DFT results

Within r2SCAN, LaZnGe (space group P63/mmc) is found to have an atomic volume of 23 A^3/atom.

C4Si (space group R3m) (+1.2% uniaxial strain along [0001]) was studied in r2SCAN, where its atomic volume equals 8 A^3/atom.